Computed values

We ran r2SCAN + spin-orbit coupling on free holes in wurtzite MgSe (P6_3mc) and found that its 600 K Seebeck coefficient when doped to 1e+18 carriers per cubic centimeter is 680 uV/K, its 600 K Seebeck coefficient when doped to 1e+19 carriers per cubic centimeter is 482 uV/K, its 600 K Seebeck coefficient when doped to 1e+20 carriers per cubic centimeter is 290 uV/K and its 600 K Seebeck coefficient when doped to 1e+21 carriers per cubic centimeter is 128 uV/K.
We ran r2SCAN meta-GGA on Pd4Nb (I4/m) and found that its ρ (I ∥ a) at 300 K is 25 μΩ-cm and its resistivity ρ_c at T = 300 K is 25 μΩ-cm.
We ran r2SCAN+rVV10 on monoclinic InSe (C2/m) (calculated at 600 K) and found that its median speed of the phonons responsible for heat conduction along the easiest heat-flow direction is 1.6 km s⁻¹ and its median lifetime of the phonons responsible for heat conduction along the easiest heat-flow direction is 9.9 ps.
When Pt2MgAgO6 (Cmmm) (calculated at 600 K) is calculated with r2SCAN meta-GGA, the phonon thermal conductivity (κ_ph) is 7.9 W/(m·K), the lattice thermal conductivity without isotope scattering is 8.0 W/(m·K), the lattice thermal conductivity κ_L for 100 nm grains is 5.7 W/(m·K), the lattice component of thermal diffusivity is 2.4 mm²/s, the volumetric heat capacity at constant volume is 3.31 MJ/(m³ K) and the heat-capacity-weighted anharmonic phonon linewidth as a percentage of frequency is 4.0.